Simulation summary

[WC] ordered Cd0.5Hg0.5Te, (001) surface slab, about 12 Å thick (on the ordered crystal's own axes), with Se for the outermost Te: electron affinity χ = 4.06 eV
[DD-PBE0] Ga5BN6 (P-62m): computed band gap E_g = 3.16 eV
[HLE17] A15 Nb3Ir: electronic DOS in a window of about ±0.4 eV centered on the Fermi energy = 0.953 states/eV per atom
[r²SCAN-L] tetragonal HfNi2Si2 (I4/mmm, tetragonal), Cu incorporated on the Ni sublattice, 25% Cu: electronic DOS in a window of about ±0.4 eV centered on the Fermi energy = 0.431 states/eV per atom
[HSE06] monoclinic Ag2HgSnS2Se2 (C2, monoclinic): computed largest eigenvalue gap in the neighborhood of the Fermi level = 0.726 eV, computed highest occupied to lowest unoccupied eigenvalue gap = 0.726 eV
[r²SCAN] cubic Fr2PtCl6 (Fm-3m, cubic), S incorporated on the Cl sublattice, 1 in 24: substitution energy E_sub = 2.39 eV
[HSE06] orthorhombic KScRu2O6 (Imm2, orthorhombic), (100) surface plane, 11.3 Å film: ionization potential = 5.69 eV
[WC] tetragonal CaAuZn2Ge (I4mm, tetragonal), neutral Ca on the Au site, 25-atom cell: electronic DOS in a window of about ±0.4 eV centered on the Fermi energy = 0.328 states/eV per atom
[MGGAC] orthorhombic Ra2AuO3 (Immm, orthorhombic), (001) surface plane, 13.4 Å film: work function = 1.29 eV
[HSE12s] rhombohedral RbHS (R3m, rhombohedral), (11-20) surface plane, 7.7 Å film (remark: doubtful: it includes the strain energy of another functional's geometry): specific surface energy = 0.19 J/m2
[r²SCAN] orthorhombic Rb3AuSn4 (Pmmn, orthorhombic), (100) surface plane, 10.6 Å film: computed band gap E_g = 0.17 eV
[GW (G0W0 from r²SCAN)] O1-NiO2 (P-3m1, trigonal), Zn incorporated on the Ni sublattice, 16.7% Zn: computed largest eigenvalue gap in the neighborhood of the Fermi level = 0.866 eV, computed highest occupied to lowest unoccupied eigenvalue gap = 0.668 eV
[r²SCAN] HfTa4Si3 (I4/mcm), (101) surface, 4.5 Å film: electronic DOS in a window of about ±0.2 eV centered on the Fermi energy = 0.576 states/eV per atom
[r²SCAN+SOC] tetragonal YRh5SnP2 (P4/mmm, tetragonal), Ga incorporated on the Sn sublattice, 1 in 4: substitution energy E_sub = 0.31 eV
[r²SCAN] CaMnCl4, two-dimensional (2D) nanosheet: electron affinity χ = 3.65 eV
[PBEsol] tetragonal Ti2NbCN2 (I4mm, tetragonal), (110) surface plane, 10.7 Å film: work function = 3.24 eV